DFT results

We ran r2SCAN+U on V2LiO5 (No. 31) (remark: the crystal is unstable) and found that its upper limit of the electrochemical stability window vs. Li is 3.21 V and its reduction potential vs. Li is 3.27 V.

When W2CuLi2O8 (No. 2) is calculated with DFT-r2SCAN, the upper limit of the electrochemical stability window vs. Li is 3.89 V, the reduction potential vs. Li is 3.03 V, the theoretical Li capacity of the first oxidation plateau is 94 mAh/g and the Li capacity of the first reduction step is 94 mAh/g.